* Ni2Sc6As (Immm, no. 71): r2SCAN minimum Ni–Ni interatomic distance 2.45 Å, shortest Sc–Ni bond length 2.49 Å, shortest Sc–As bond length 2.75 Å
* Zr2Pr2O5Se2 (I4/mmm, no. 139): r2SCAN shortest Zr–O bond length 1.95 Å, shortest Pr–O bond length 2.59 Å, shortest Pr–Se bond length 3.03 Å
* C14H12MnN2O4S (P-1, no. 2): r2SCAN+rVV10 shortest H–C bond length 1.08 Å, shortest C–O bond length 1.26 Å, shortest N–C bond length 1.33 Å, shortest C–S bond length 1.81 Å, shortest Mn–O bond length 2.15 Å
* V2MnTe4 (C2/m, no. 12): r2SCAN shortest V–Te bond length 2.70 Å, shortest Mn–Te bond length 2.80 Å
* TiNbGa6 (P4/mmm): r2SCAN minimum Ga–Ga interatomic distance 2.67 Å, shortest Nb–Ga bond length 2.67 Å, shortest Ti–Ga bond length 2.67 Å
* Mn2CdBr6 (C2/m, no. 12): r2SCAN+U+rVV10 shortest Mn–Br bond length 2.70 Å, shortest Cd–Br bond length 2.77 Å
* MnVSrP2 (I-4m2, no. 119): r2SCAN shortest Mn–P bond length 2.41 Å, shortest V–P bond length 2.41 Å, shortest Sr–P bond length 3.27 Å
* α-PtO2 (P6_3mc, no. 186): r2SCAN+rVV10 shortest Pt–O bond length 2.03 Å
* ZnSc2La (Immm, no. 71): r2SCAN shortest Sc–Zn bond length 2.86 Å, shortest La–Zn bond length 3.22 Å
* GaZnAuTi (Pmmm, no. 47): r2SCAN shortest Au–Zn bond length 2.76 Å, shortest Ti–Ga bond length 2.76 Å
* CuIrRhNb (F-43m, no. 216): r2SCAN shortest Nb–Ir bond length 2.65 Å, shortest Rh–Cu bond length 2.65 Å
* Au5AgMg2 (Pbam, no. 55): r2SCAN shortest Ag–Au bond length 2.86 Å, shortest Mg–Au bond length 2.88 Å
* CsLiMo3O10 (Pnma): r2SCAN shortest Mo–O bond length 1.70 Å, shortest Li–O bond length 1.92 Å, shortest Cs–O bond length 3.05 Å
* Mg2TiO2(BO3) (Pbam): r2SCAN+U shortest B–O bond length 1.38 Å, shortest Mg–O bond length 1.98 Å, shortest Ti–O bond length 1.98 Å
* GdSeS (P2_1/c, no. 14): r2SCAN minimum Se–Se interatomic distance 2.48 Å, shortest Gd–S bond length 2.80 Å
* ZnTi2Zr (P4/mmm, no. 123): r2SCAN minimum Ti–Ti interatomic distance 2.92 Å, shortest Zr–Zn bond length 2.92 Å